{"compound": "CdS₂Se₃Zn₄", "space_group": "R3m", "system": "ε_biax = +2.4% in the (0001) plane", "method": "GGA-PBEsol", "effective mass of electrons [m_e]": 0.10}
{"compound": "CuF₆Ta", "space_group": "C2/m", "method": "r2SCAN+rVV10", "remark": "doubtful", "effective mass of electrons [m_e]": 4.65}
{"compound": "I₄Sb₄Se₃Te", "space_group": "P3m1", "method": "LDA", "effective mass of electrons [m_e]": 0.53}
{"compound": "In₂MgO₄", "space_group": "Cmce", "method": "AM05", "effective mass of electrons [m_e]": 0.18}
{"compound": "Pt₂S₁₀Sn₃", "space_group": "P3̄m1", "method": "BEEF-vdW", "effective mass of electrons [m_e]": 0.73}
{"compound": "In2Ga5P7", "space_group": "R3m", "system": "+4.5% uniaxial strain along [0001]", "method": "r²SCAN", "effective mass of electrons [m_e]": 0.10}
{"compound": "Na2SiMoN4", "space_group": "I-4", "method": "LDA", "effective mass of electrons [m_e]": 1.76}
{"compound": "AuBiRb₂", "space_group": "Cmcm", "method": "r²SCAN", "effective mass of electrons [m_e]": 0.23}
{"compound": "orthorhombic CdP₂", "system": "ε_biax = +1% in the (100) plane", "method": "GGA-PBEsol", "effective mass of electrons [m_e]": 0.52}
{"compound": "AlNaSe₄Zn₂", "space_group": "Ama2", "method": "GGA-PBEsol", "effective mass of electrons [m_e]": 0.12}
{"compound": "CGe", "space_group": "P3m1", "method": "GFN1-xTB (tight binding)", "effective mass of electrons [m_e]": 0.35}
{"compound": "In₂O₆SnSr", "space_group": "R3̄", "method": "LDA", "effective mass of electrons [m_e]": 0.31}
{"compound": "chalcopyrite P₂SiZn", "space_group": "I4̄2d", "system": "ε_biax = +0.8% in the (001) plane", "method": "LDA", "effective mass of electrons [m_e]": 0.36, "experiment": "unstrained P2SiZn (I-42d): electron mass 0.4 m_e (single crystal)"}
{"compound": "Ag2ZnF4", "space_group": "I4/mmm", "method": "SG4", "effective mass of electrons [m_e]": 0.39}
{"compound": "As₄Se₇Sn", "space_group": "P3̄m1", "method": "BEEF-vdW", "effective mass of electrons [m_e]": 0.16}
{"compound": "GeMg₃P₆Si₂", "space_group": "C2", "method": "GGA-PBEsol", "remark": "doubtful", "effective mass of electrons [m_e]": 0.22}